Crystal	Space group	Case	measured	Functional	Result
rhombohedral Al7Au3Lu	#167	Cd(Au) defect, 1-in-12 replacement	-	r²SCAN	DOS near E_F (about ±0.4 eV) 0.150 states/eV per atom
orthorhombic barium titanium oxide	#38	-	BaTiO3 (P4mm): band gap 3.2 eV (undoped)	HSE	calculated largest spacing between adjacent energy levels near the Fermi level 3.846 eV; calculated electronic gap between occupied and empty levels 3.846 eV
monoclinic ordered PdSi0.25Ge0.75	#6	-	-	GGA-PBEsol	V/N 15.5 Å³ per atom
tetragonal SnPbO2	#99	-	-	rev-vdW-DF2	formation energy per atom -1.36 eV/atom